r2SCAN meta-GGA gives an In atom (bonded to 6 O at 2.05 to 2.32 Å) in amorphous phase of InGaZnO4 (270 K/ps quench) (defect-free, quenched sample 6) (remark: such values missed their lab check, which had only other elements; a learned potential made the glass) a quadrupole coupling constant C_Q of ¹¹⁵In of 180 MHz and a quadrupolar asymmetry of 0.83.